Computed values

Formula, Space group, Theory, Mean atomic volume [Å3/atom]
rhombohedral TlInSSe, No. 160, r²SCAN, 25.6